PBEsol run on PdNi3Si2 (P4mm) finished: density of states within about 0.2 eV of the Fermi energy = 0.156 states/eV per atom, Voigt–Reuss–Hill shear modulus = 66.17 GPa, Young's modulus (Voigt–Reuss–Hill average) = 179.4 GPa, C11 = 252.0 GPa, C12 = 193.0 GPa, C13 = 152.3 GPa
rVV10 run on LaMg2Pd2 (I4/mmm) finished: density of states within about 0.2 eV of the Fermi energy = 0.489 states/eV per atom
r2SCAN run on PdPt (P-6m2) finished: density of states within about 0.2 eV of the Fermi energy = 1.874 states/eV per atom, mean carrier speed at the Fermi energy = 2.934 10⁵ m/s, Voigt–Reuss–Hill shear modulus = 45.75 GPa, Young's modulus (Voigt–Reuss–Hill average) = 128.6 GPa, C11 = 337.9 GPa, C12 = 221.1 GPa
PBEsol run on Al4CuRu (R-3m) finished: density of states within about 0.2 eV of the Fermi energy = 0.377 states/eV per atom, Voigt–Reuss–Hill shear modulus = 47.27 GPa, Young's modulus (Voigt–Reuss–Hill average) = 124.2 GPa, C11 = 175.9 GPa, C12 = 79.24 GPa, C13 = 71.91 GPa
BLYP+U run on ErIr4Mn (F-43m), lattice parameters set to ErMnCo4 values finished: density of states within about 0.2 eV of the Fermi energy = 2.013 states/eV per atom, spin polarization near the Fermi level = 6.70 %, maximum atom-resolved spin moment = 3.485 μB
MS0 run on LuSi2 (I41/amd) finished: density of states within about 0.2 eV of the Fermi energy = 0.323 states/eV per atom
PBEsol run on Co3PtSi4 (R3), lattice parameters set to Co3NiSi4 values finished: density of states within about 0.2 eV of the Fermi energy = 0.407 states/eV per atom
r2SCAN+SOC run on GaRh (Pm-3m), lattice parameters set to CoGa values finished: density of states within about 0.2 eV of the Fermi energy = 0.275 states/eV per atom
optB86b-vdW run on ZrMoN2 (Amm2) finished: density of states within about 0.2 eV of the Fermi energy = 0.290 states/eV per atom
HSE12 run on IrPt (Pm-3m) finished: density of states within about 0.2 eV of the Fermi energy = 0.882 states/eV per atom, mean carrier speed at the Fermi energy = 5.673 10⁵ m/s
r2SCAN+rVV10 run on In2SnPb (I-4m2), +2% uniaxial strain along [010], other dimensions held finished: density of states within about 0.2 eV of the Fermi energy = 0.515 states/eV per atom, strain energy Es = 2.045 meV atom⁻¹, σ_uniaxial (tensile > 0) = 1.104 GPa
PBEsol run on CuLa2Si3 (P-6m2) finished: density of states within about 0.2 eV of the Fermi energy = 0.603 states/eV per atom, ħω_p (directional average) = 3.647 eV, unscreened plasma energy in the basal plane = 4.330 eV, Drude plasma frequency for light polarized along c = 1.549 eV, direction-averaged ρλ = 17.91 10⁻¹⁶ Ω m², product of resistivity and electron mean free path in the ab plane = 12.96 10⁻¹⁶ Ω m²
LDA run on Ga5PSb4 (R3m) finished: density of states within about 0.2 eV of the Fermi energy = 0.042 states/eV per atom
PBEsol run on Al6CuIrTi (P4mm) finished: density of states within about 0.2 eV of the Fermi energy = 0.402 states/eV per atom, Voigt–Reuss–Hill shear modulus = 54.24 GPa, Young's modulus (Voigt–Reuss–Hill average) = 138.9 GPa, C11 = 213.4 GPa, C12 = 18.36 GPa, C13 = 76.62 GPa
HSE06 run on CaCuPtSi2 (I-4m2), -1.2% (001) biaxial strain finished: density of states within about 0.2 eV of the Fermi energy = 0.366 states/eV per atom, strain energy Es = 2.707 meV atom⁻¹, average in-plane stress (tensile positive) = -2.035 GPa
PBEsol run on MoNiTi2 (P4/mmm) finished: density of states within about 0.2 eV of the Fermi energy = 0.932 states/eV per atom, Voigt–Reuss–Hill shear modulus = 51.52 GPa, Young's modulus (Voigt–Reuss–Hill average) = 140.8 GPa, C11 = 256.8 GPa, C12 = 165.7 GPa, C13 = 111.7 GPa
r2SCAN run on Al3LaPt4 (R-3m), +2.25% (11-20) biaxial strain finished: density of states within about 0.2 eV of the Fermi energy = 0.249 states/eV per atom, strain energy Es = 11.48 meV atom⁻¹, average in-plane stress (tensile positive) = 4.483 GPa
WC run on Ag2AlY (Fm-3m) finished: density of states within about 0.2 eV of the Fermi energy = 0.361 states/eV per atom, mean carrier speed at the Fermi energy = 6.750 10⁵ m/s
LDA run on InTi2Mo (P4/mmm) finished: density of states within about 0.2 eV of the Fermi energy = 0.732 states/eV per atom, mean carrier speed at the Fermi energy = 3.158 10⁵ m/s
r2SCAN run on InNTiY2 (P4/mmm) finished: density of states within about 0.2 eV of the Fermi energy = 0.369 states/eV per atom, spin polarization near the Fermi level = 9.41 %, maximum atom-resolved spin moment = 0.957 μB, ħω_p (directional average) = 1.913 eV, unscreened plasma energy in the basal plane = 1.733 eV, Drude plasma frequency for light polarized along c = 2.231 eV
HSEsol run on NbWSSe3 (P3m1), +0.8% biaxial strain in the (0001) plane finished: density of states within about 0.2 eV of the Fermi energy = 0.405 states/eV per atom
r2SCAN+SOC run on CGe2Si2 (Imm2) finished: density of states within about 0.2 eV of the Fermi energy = 0.033 states/eV per atom
AM05 run on Sc4In2C (I4/mmm), on the lattice of Sc4In2O finished: density of states within about 0.2 eV of the Fermi energy = 1.097 states/eV per atom
BLYP run on PdPtTiY (F-43m) finished: density of states within about 0.2 eV of the Fermi energy = 1.258 states/eV per atom, mean carrier speed at the Fermi energy = 2.760 10⁵ m/s
HSE06 run on CuNi2Ru (P-6m2) finished: density of states within about 0.2 eV of the Fermi energy = 0.625 states/eV per atom, mean carrier speed at the Fermi energy = 5.259 10⁵ m/s
LDA (VWN) run on AuCaGe (P-6m2), lattice parameters set to BaAuGe values finished: density of states within about 0.2 eV of the Fermi energy = 0.499 states/eV per atom, mean carrier speed at the Fermi energy = 6.143 10⁵ m/s
LDA run on Ta4Nb2C3 (P3m1) finished: density of states within about 0.2 eV of the Fermi energy = 0.273 states/eV per atom
PBEsol run on GeZr2 (P4/nmm) finished: density of states within about 0.2 eV of the Fermi energy = 0.609 states/eV per atom, Voigt–Reuss–Hill shear modulus = 61.71 GPa, Young's modulus (Voigt–Reuss–Hill average) = 159.0 GPa, C11 = 167.2 GPa, C12 = 119.9 GPa, C13 = 69.98 GPa
r2SCAN+rVV10 run on CoNi5 (Cmmm), lattice parameters set to CoCu5 values finished: density of states within about 0.2 eV of the Fermi energy = 1.095 states/eV per atom, spin polarization near the Fermi level = -73.13 %, maximum atom-resolved spin moment = 2.122 μB
PBEsol run on AuTa4 (I4/m), -1% (110) biaxial strain finished: density of states within about 0.2 eV of the Fermi energy = 0.850 states/eV per atom, strain energy Es = 2.915 meV atom⁻¹, average in-plane stress (tensile positive) = -2.729 GPa
LDA run on Mo5Nb3 (P4/mmm) finished: density of states within about 0.2 eV of the Fermi energy = 0.502 states/eV per atom
PBEsol run on Ag5In (P4/mmm) finished: density of states within about 0.2 eV of the Fermi energy = 0.286 states/eV per atom, ħω_p (directional average) = 8.072 eV, unscreened plasma energy in the basal plane = 8.149 eV, Drude plasma frequency for light polarized along c = 7.916 eV, direction-averaged ρλ = 9.695 10⁻¹⁶ Ω m², product of resistivity and electron mean free path in the ab plane = 9.368 10⁻¹⁶ Ω m²